Calculated properties

r2SCAN+rVV10 predicts that orthorhombic CuGdBaSe3 (Cmcm) has a rigidity modulus of 27.4 GPa, a Young's modulus of 69.8 GPa, a Poisson's ratio of 0.28, a density ρ of 6.38 g/cm3, a bulk modulus of elasticity of 51.6 GPa and a Ranganathan–Ostoja-Starzewski anisotropy index of 1.3.